Cs2PrTe2Br(01-12) [P-3m1, #164], against: GaAs | r²SCAN+rVV10 (remark: 4f levels left out) | ionization potential (semilocal DFT) 4.40 eV | EA (semi-local DFT) 2.60 eV
Ba8Zr3TiSe2S14 [P4mm, #99] | vdW-DF3-opt2 | volume per atom 27.5 Å³/atom
NaY2S3 [Immm] | DFT (r2SCAN) | heat of formation -2.18 eV atom⁻¹
PbGe2O5 [P21/c, #14] | hybrid DFT (HSE06) | theoretical band-gap energy 4.22 eV
copper indium aluminum oxide Cu7InAl6O14 [R-3, #148], (12-32)-oriented surface | DFT (r2SCAN) | surface energy σ 0.96 J m-2
sodium bismuth selenide NaBiSe2 [P41212, #92] | DFT (r2SCAN) | volumetric mass density 5.93 g/cm3 | energy above the lowest-energy combination of other phases 27 meV atom⁻¹ [measured: NaBiSe2 (NaCl type, disordered cations, Fm-3m): density 6.4 g/cm³ (powder, pycnometer)]
O1-CoO2 [P-3m1, #164] | r²SCAN+U | largest atomic magnetic moment 1.04 μ_B | J_s 0.00 T | FM stabilisation energy against the most favourable competing order -18.5 meV per magnetic atom
Mn-Bi compound Mn3Bi [Pmmn, #59], (001)-oriented surface, slab: large | learned potential, on a structure that it relaxed and DFT didn't | ΔE_H* (MLFF energy and relaxation, not DFT-relaxed) 0.16 eV | ΔE_S* (MLFF energy and relaxation, not DFT-relaxed) 0.47 eV | adsorption energy of H relative to that of S from a machine-learned potential, on a structure relaxed with that potential rather than DFT -0.31 eV